Calculated properties

Compound, Case, Functional, Remark, net Ir GPC at 100 °C [atoms/nm²], net Ir GPC at 200 °C [atoms/nm²], net Ir GPC at 300 °C [atoms/nm²], net Ir GPC at 400 °C [atoms/nm²]
"thermal ALD of Ir on Ir(111) from Ir(acac)3, then SiH(CH3)3", "doses: 10 Pa for 2 s then 100 Pa for 10 s, with 5 s purges, acac: acetylacetonate", a mean-field microkinetic model on r²SCAN+rVV10//rev-vdW-DF2 (worse than guessing on published processes), "this model missed its lab check; the model has no sink for the precursor's carbon, so any that stays limits growth; no growth of Ir, with solid C favoured; that may be false, as this functional puts deposition too far uphill", 0.00, 0.00, 0.00, 0.00